Calculations on CeS (Fm-3m, cubic) with WC yield an electronic DOS in a window of about ±0.2 eV centered on the Fermi energy of 2.904 states/eV per atom, a Fermi velocity averaged over the Fermi surface of 1.065 10⁵ m/s, a VRH shear modulus G of 50.96 GPa, a Young's modulus (Voigt–Reuss–Hill average) of 130.2 GPa, an elastic tensor component C11 of 261.9 GPa and an elastic tensor component C12 of 15.02 GPa.
With HSE06, we obtain for CrRu₃ (Pmm2, orthorhombic) an electronic DOS in a window of about ±0.2 eV centered on the Fermi energy of 0.682 states/eV per atom and a Fermi velocity averaged over the Fermi surface of 5.610 10⁵ m/s.
Calculations on HfTiP (P-62m, hexagonal) with WC yield an electronic DOS in a window of about ±0.2 eV centered on the Fermi energy of 0.901 states/eV per atom.
Calculations on La₂GaAl₂Ge (P-6m2, hexagonal) with LAK yield an electronic DOS in a window of about ±0.2 eV centered on the Fermi energy of 0.380 states/eV per atom.
With r2SCAN+SOC, we obtain for La₄TaAs₂Te (P2/m, monoclinic) an electronic DOS in a window of about ±0.2 eV centered on the Fermi energy of 0.925 states/eV per atom.
Calculations on V₃Re₂Al (P4/mmm, tetragonal) with optB88-vdW yield an electronic DOS in a window of about ±0.2 eV centered on the Fermi energy of 0.865 states/eV per atom, a spin polarization near the Fermi level of 29.92 % and a maximum atom-resolved spin moment of 0.635 Bohr magnetons.
With MS-PBEl, we obtain for Sc5CoGa4 (P4/mmm) (-2% biaxial strain in the (001) plane) an electronic DOS in a window of about ±0.2 eV centered on the Fermi energy of 0.393 states/eV per atom, a spin polarization near the Fermi level of 11.79 % and a maximum atom-resolved spin moment of 1.281 Bohr magnetons.
With optB86b-vdW, we obtain for FeRh₂Al₃ (P4/mmm, tetragonal) an electronic DOS in a window of about ±0.2 eV centered on the Fermi energy of 0.534 states/eV per atom.
With rVV10, we obtain for Ti2Se3Te (R3m) an electronic DOS in a window of about ±0.2 eV centered on the Fermi energy of 0.635 states/eV per atom.
With LDA, we obtain for Ti₇Te (Fm-3m, cubic) an electronic DOS in a window of about ±0.2 eV centered on the Fermi energy of 1.440 states/eV per atom.
Calculations on SnTe (I4₁md, tetragonal) with r²SCAN yield an electronic DOS in a window of about ±0.2 eV centered on the Fermi energy of 0.344 states/eV per atom and a Fermi velocity averaged over the Fermi surface of 3.817 10⁵ m/s.
Calculations on LuInSn₂ (P4/nmm, tetragonal) (+3% shear strain between [110] and [001]) with r2SCAN-L yield an electronic DOS in a window of about ±0.2 eV centered on the Fermi energy of 0.449 states/eV per atom.
With SOGGA, we obtain for Cu6Sn (R-3m) (+2.25% biaxial strain in the (10-10) plane) an electronic DOS in a window of about ±0.2 eV centered on the Fermi energy of 0.297 states/eV per atom, a strain energy per atom of 3.835 meV/atom and a ⟨σ∥⟩ (tension positive) of 2.132 GPa.
With vdW-DF-cx, we obtain for CoNiAl (P3m1, trigonal) an electronic DOS in a window of about ±0.2 eV centered on the Fermi energy of 1.009 states/eV per atom, a spin polarization near the Fermi level of -50.16 % and a maximum atom-resolved spin moment of 1.640 Bohr magnetons.
With BEEF-vdW, we obtain for SrNiPdGe (P-6m2, hexagonal) an electronic DOS in a window of about ±0.2 eV centered on the Fermi energy of 0.576 states/eV per atom.
With LDA, we obtain for CoSnO3 (R-3) (-1% uniaxial strain along [0001]) an electronic DOS in a window of about ±0.2 eV centered on the Fermi energy of 0.887 states/eV per atom, a spin polarization near the Fermi level of -99.72 % and a maximum atom-resolved spin moment of 2.545 Bohr magnetons.
Calculations on L21 ZrPd₂In with HSE06 yield an electronic DOS in a window of about ±0.2 eV centered on the Fermi energy of 0.515 states/eV per atom and a Fermi velocity averaged over the Fermi surface of 5.398 10⁵ m/s.
Calculations on δ-TiH2 (Fm-3m) (+2% uniaxial strain along [110]) with PBEsol yield an electronic DOS in a window of about ±0.2 eV centered on the Fermi energy of 0.407 states/eV per atom, a strain energy per atom of -2.494 meV/atom and a σ (uniaxial, tension positive) of -0.820 GPa.
With PBEsol, we obtain for CoNi4Ag3 (Cmm2) (on the lattice of CoNi4Cu3) an electronic DOS in a window of about ±0.2 eV centered on the Fermi energy of 1.066 states/eV per atom, a spin polarization near the Fermi level of -66.54 % and a maximum atom-resolved spin moment of 1.544 Bohr magnetons.
With r²SCAN, we obtain for PbZn₄SSe₄ (R3m, rhombohedral) an electronic DOS in a window of about ±0.2 eV centered on the Fermi energy of 0.079 states/eV per atom.
Calculations on NpP (Fm-3m, cubic) with r²SCAN yield an electronic DOS in a window of about ±0.2 eV centered on the Fermi energy of 1.214 states/eV per atom, a Fermi velocity averaged over the Fermi surface of 1.501 10⁵ m/s, a spin polarization near the Fermi level of 80.90 % and a maximum atom-resolved spin moment of 3.407 Bohr magnetons. When it is measured, the ordered moment is 1.8 μB (NaCl type, for Np, smaller of two moments in 3+3- structure).
Calculations on Mn₂Fe₃Pt₂Ni₃ (P4/mmm, tetragonal) with v2-sregTM (remark: doubtful) yield an electronic DOS in a window of about ±0.2 eV centered on the Fermi energy of 0.651 states/eV per atom, a spin polarization near the Fermi level of -4.07 % and a maximum atom-resolved spin moment of 3.456 Bohr magnetons.
Calculations on AuIn₂ (I4/mcm, tetragonal) with optB88-vdW yield an electronic DOS in a window of about ±0.2 eV centered on the Fermi energy of 0.385 states/eV per atom.
With PBEsol, we obtain for Pd₅Au (P4/mmm, tetragonal) an electronic DOS in a window of about ±0.2 eV centered on the Fermi energy of 1.781 states/eV per atom.